1. Sr5Ca2(110) slab (space group C2/m, no. 12), 10.6 Å film: r²SCAN mean nearest-neighbour distance 4.045 angstrom, slab thickness between the outermost nuclei 9.509 angstrom, shortest interatomic distance d_min 3.905 angstrom
2. orthorhombic gadolinium fluoride(010) slab, 3.5 Å film: PBEsol mean nearest-neighbour distance 2.225 angstrom, slab thickness between the outermost nuclei 2.688 angstrom, shortest interatomic distance d_min 2.219 angstrom
3. trimanganese silicide(100) slab (space group Pmmn, no. 59), 8.2 Å film: PBEsol (remark: doubtful) mean nearest-neighbour distance 2.396 angstrom, slab thickness between the outermost nuclei 6.442 angstrom, shortest interatomic distance d_min 2.347 angstrom
4. ZrGa2Al(100) slab (space group I-4m2, no. 119), 7.7 Å film: r²SCAN mean nearest-neighbour distance 2.678 angstrom, slab thickness between the outermost nuclei 6.094 angstrom, shortest interatomic distance d_min 2.527 angstrom
5. Hf4MoPd(110) slab (space group P4/mmm, no. 123), 11.7 Å film: r²SCAN mean nearest-neighbour distance 2.787 angstrom, slab thickness between the outermost nuclei 9.331 angstrom, shortest interatomic distance d_min 2.711 angstrom
6. Ba3MgGe2 (space group Ibam), (010) surface, 7.7 Å film: r²SCAN mean nearest-neighbour distance 3.074 angstrom, slab thickness between the outermost nuclei 5.367 angstrom, shortest interatomic distance d_min 2.882 angstrom
7. astatine (space group Cmce, no. 64), two-dimensional crystal, 3 layers: HSE06+D3 mean nearest-neighbour distance 2.934 angstrom, distance between the outermost atomic planes 8.164 angstrom, mean layer spacing 4.082 angstrom
8. NbTi2C3 (space group P-3m1), (11-20) surface, 9.2 Å film: r²SCAN mean nearest-neighbour distance 2.099 angstrom, slab thickness between the outermost nuclei 7.752 angstrom, shortest interatomic distance d_min 2.019 angstrom
9. SnSe2 (space group R-3m), sheet, 5 layers: HSE06+D3 mean nearest-neighbour distance 2.699 angstrom, distance between the outermost atomic planes 29.15 angstrom, mean layer spacing 6.506 angstrom
10. Co2CuSn4 (space group R-3m), (10-11) surface, 10.5 Å film: r²SCAN mean nearest-neighbour distance 2.559 angstrom, slab thickness between the outermost nuclei 9.061 angstrom, shortest interatomic distance d_min 2.512 angstrom
11. TiTaNbIr(110) slab (space group F-43m, no. 216), 13.4 Å film: r²SCAN mean nearest-neighbour distance 2.693 angstrom, slab thickness between the outermost nuclei 11.57 angstrom, shortest interatomic distance d_min 2.619 angstrom
12. CuPS(010) slab (space group Pnma, no. 62), 7.1 Å film: r²SCAN mean nearest-neighbour distance 2.161 angstrom, slab thickness between the outermost nuclei 5.620 angstrom, shortest interatomic distance d_min 2.094 angstrom
13. Rb2NaMnF6(100) slab (space group I4/mmm, no. 139), 8.8 Å film: HSE06 mean nearest-neighbour distance 2.151 angstrom, slab thickness between the outermost nuclei 8.428 angstrom, shortest interatomic distance d_min 1.813 angstrom
14. Mg5Ag4Cu (space group P4/mmm), (101) surface, 12.6 Å film: r²SCAN mean nearest-neighbour distance 2.779 angstrom, slab thickness between the outermost nuclei 11.95 angstrom, shortest interatomic distance d_min 2.643 angstrom
15. TiCuAl(11-20) slab (space group P-6m2, no. 187), 8.4 Å film: r²SCAN mean nearest-neighbour distance 2.521 angstrom, slab thickness between the outermost nuclei 6.615 angstrom, shortest interatomic distance d_min 2.375 angstrom
16. Sr3InAlSi2(100) slab (space group Imm2, no. 44), 8.5 Å film: r²SCAN mean nearest-neighbour distance 2.862 angstrom, slab thickness between the outermost nuclei 8.097 angstrom, shortest interatomic distance d_min 2.374 angstrom
17. Rh8Ni (space group I4/mmm), (110) surface, 22.5 Å film: r²SCAN mean nearest-neighbour distance 2.627 angstrom, slab thickness between the outermost nuclei 20.59 angstrom, shortest interatomic distance d_min 2.570 angstrom
18. PbF3(001) slab (space group Fm-3m, no. 225), 4.5 Å film: HSE06 mean nearest-neighbour distance 2.108 angstrom, slab thickness between the outermost nuclei 3.956 angstrom, shortest interatomic distance d_min 1.978 angstrom
19. Fe3PtNi2(100) slab (space group Cmmm, no. 65), 3.6 Å film: PBEsol mean nearest-neighbour distance 2.410 angstrom, slab thickness between the outermost nuclei 2.135 angstrom, shortest interatomic distance d_min 2.364 angstrom
20. Sc2Au3In(10-10) slab (space group P-3m1, no. 164), 8.2 Å film: r²SCAN mean nearest-neighbour distance 2.786 angstrom, slab thickness between the outermost nuclei 6.500 angstrom, shortest interatomic distance d_min 2.712 angstrom
21. Ta8Pd(100) slab (space group I4/mmm, no. 139), 14.4 Å film: r²SCAN mean nearest-neighbour distance 2.795 angstrom, slab thickness between the outermost nuclei 12.71 angstrom, shortest interatomic distance d_min 2.757 angstrom
22. MgNi(10-10) slab (space group P6_3/mmc, no. 194), 12.9 Å film: r²SCAN mean nearest-neighbour distance 2.509 angstrom, slab thickness between the outermost nuclei 11.46 angstrom, shortest interatomic distance d_min 2.249 angstrom
23. Sr2PdIn2Sn4(101) slab (space group I4/mmm, no. 139), 22.7 Å film: r²SCAN mean nearest-neighbour distance 2.904 angstrom, slab thickness between the outermost nuclei 20.73 angstrom, shortest interatomic distance d_min 2.656 angstrom
24. Sc5Al3(110) slab (space group P4/mmm, no. 123), 6.6 Å film: r²SCAN mean nearest-neighbour distance 2.925 angstrom, slab thickness between the outermost nuclei 4.596 angstrom, shortest interatomic distance d_min 2.890 angstrom
25. InSbTe4(010) slab (space group C2/m, no. 12), 8.6 Å film: PBEsol mean nearest-neighbour distance 2.846 angstrom, slab thickness between the outermost nuclei 7.663 angstrom, shortest interatomic distance d_min 2.792 angstrom
26. TiNbMoCo(010) slab (space group Imm2, no. 44), 4.3 Å film: r²SCAN mean nearest-neighbour distance 2.425 angstrom, slab thickness between the outermost nuclei 2.544 angstrom, shortest interatomic distance d_min 2.336 angstrom
27. Y5Ru4Ga(101) slab (space group P4/mmm, no. 123), 13.3 Å film: r²SCAN mean nearest-neighbour distance 2.806 angstrom, slab thickness between the outermost nuclei 12.33 angstrom, shortest interatomic distance d_min 2.455 angstrom
28. Ba3Cu2O5(010) slab (space group Immm, no. 71), 4.0 Å film: r²SCAN mean nearest-neighbour distance 2.097 angstrom, slab thickness between the outermost nuclei 3.646 angstrom, shortest interatomic distance d_min 1.881 angstrom
29. MgIn6Sn2(11-20) slab (space group P-3m1, no. 164), 7.8 Å film: PBEsol mean nearest-neighbour distance 3.127 angstrom, slab thickness between the outermost nuclei 5.404 angstrom, shortest interatomic distance d_min 3.019 angstrom
30. Zr2Ni2Sb, (100)-oriented slab, about 10 Å thick (on the ordered crystal's own axes), with Cu for the outermost Ni: PBEsol mean nearest-neighbour distance 2.558 angstrom, distance between the outermost atomic planes 8.727 angstrom, distance from a substituted site to the nearest host atom in the film 2.437 angstrom
31. KCuTe (space group P63/mmc), (11-20) surface, 8.8 Å film: HSE06 mean nearest-neighbour distance 2.758 angstrom, slab thickness between the outermost nuclei 7.026 angstrom, shortest interatomic distance d_min 2.436 angstrom
32. SnZrBr6(11-20) slab (space group R-3, no. 148), 13.6 Å film: r²SCAN mean nearest-neighbour distance 2.594 angstrom, slab thickness between the outermost nuclei 14.33 angstrom, shortest interatomic distance d_min 2.479 angstrom